Computed values

* h-BN [P6_3/mmc], C_{B}–Si_{B} center, at the measured lattice, charge +1, spin 1/2, about C1 symmetry, nucleus: N with 2 B at 1.43 to 1.44 Å and 1 Si at 1.68 Å, 1.68 Å from the atom with the most spin: DFT-HSE06 atomic p spin population ρp (PAW sphere) 0.045 electrons
* monoclinic ZrO2 [P21/c], C on O's site next to Nb on Zr's site, charge 0, spin 1/2, on the O site with 4 Zr at a mean 2.21 Å, about C1 symmetry, nucleus: O with 3 Zr at 2.15 to 2.27 Å and 1 Nb at 2.23 Å, 2.54 Å from the atom with the most spin: DFT-HSE06 (remark: this charge is never the stable one) atomic p spin population ρp (PAW sphere) 0.050 electrons
* alpha-Al2O3 [R-3c], Y_{Al}–Zr_{Al} center, charge -1, spin 1, about C1 symmetry, nucleus: O with 3 Al at 1.82 to 2.06 Å and 1 Y at 2.23 Å, 3.34 Å from the atom with the most spin: DFT-HSE06 atomic p spin population ρp (PAW sphere) 0.010 electrons
* cubic Y2O3, Al_{Y}–H_{i} center, charge 0, spin 1/2, on the Y site with 6 O at a mean 2.28 Å, about C1 symmetry, nucleus: O with 4 Y at 2.23 to 2.31 Å and 1 H at 2.49 Å, 2.49 Å from the atom with the most spin: DFT-HSE06 (remark: this charge is never the stable one) atomic p spin population ρp (PAW sphere) 0.029 electrons
* rutile GeO2 [P4_2/mnm], Ni_{Ge}, charge -1, spin 1/2, about D2h symmetry, nucleus: O with 3 Ge at 1.86 to 1.89 Å, 4.38 Å from the atom with the most spin, mean of 2 alike: DFT-HSE06 atomic p spin population ρp (PAW sphere) 0.004 electrons
* monoclinic HfO2 [P21/c], Ca on Hf's site next to S on O's site, charge +1, spin 1/2, on the O site with 3 Hf at a mean 2.08 Å, about C1 symmetry, nucleus: O with 4 Hf at 2.12 to 2.28 Å, 2.82 Å from the atom with the most spin: DFT-HSE06 (remark: this charge is never the stable one) atomic p spin population ρp (PAW sphere) 0.008 electrons
* beta-Ga2O3 [C2/m], Zn on Ga's site next to a vacancy of O, charge 0, spin 1/2, on the O site with 3 Ga at a mean 1.91 Å and the Ga site with 6 O at a mean 2.00 Å, about C1 symmetry, nucleus: O with 3 Ga at 1.84 to 1.95 Å, 1.84 Å from the atom with the most spin: DFT-HSE06 (remark: this charge is never the stable one) atomic p spin population ρp (PAW sphere) 0.046 electrons
* hexagonal La2O3, Mn_{La}, charge -1, spin 5/2, about C3v symmetry, nucleus: O with 1 Mn at 2.15 Å and 3 La at 2.33 Å, 2.15 Å from the atom with the most spin: DFT-HSE06 atomic p spin population ρp (PAW sphere) 0.043 electrons
* HfZrO4 [Pc], Ga on Hf's site next to N on O's site, polar orthorhombic phase, Hf and Zr in alternate (001) planes, charge -1, spin 1/2, on the O site with 2 Hf and 1 Zr at a mean 2.11 Å, about C1 symmetry, nucleus: N with 1 Ga at 1.95 Å, 1 Hf at 2.22 Å and 1 Zr at 2.25 Å, part of the defect and with the most spin: DFT-HSE06 (remark: this charge is never the stable one) atomic p spin population ρp (PAW sphere) 0.546 electrons
* MgO [Fm-3m], F on O's site next to N on O's site, charge +1, spin 1/2, about C2 symmetry, nucleus: O with 6 Mg at 2.09 to 2.12 Å, 2.97 Å from the atom with the most spin, mean of 2 alike: DFT-HSE06 atomic p spin population ρp (PAW sphere) 0.023 electrons
* wurtzite AlN [P6_3mc], Y_{Al}–Va_{Al} center, charge 0, spin 3/2, about Cs symmetry, nucleus: N with 2 Al at 1.82 Å and 1 Y at 2.16 Å, 3.29 Å from the atom with the most spin: DFT-HSE06 atomic p spin population ρp (PAW sphere) 0.486 electrons
* diamond (C), As_{C}–N_{C} center, charge +1, spin 1/2, about Cs symmetry, nucleus: N with 2 C at 1.44 Å and 1 As at 1.71 Å, part of the defect, 2.05 Å from the atom with the most spin: DFT-HSE06 atomic p spin population ρp (PAW sphere) 0.110 electrons
* beta-Si3N4, Pd_{Si}, charge -2, spin 1, about Cs symmetry, nucleus: N with 2 Si at 1.65 Å and 1 Pd at 2.06 Å, 2.06 Å from the atom with the most spin: DFT-HSE06 atomic p spin population ρp (PAW sphere) 0.113 electrons
* cubic In2O3, P_{O}, charge +2, spin 1/2, about C1 symmetry, nucleus: O with 1 P at 1.61 Å and 2 In at 2.25 to 2.26 Å, 1.61 Å from the atom with the most spin: DFT-HSE06 (remark: this charge is never the stable one) atomic p spin population ρp (PAW sphere) 0.086 electrons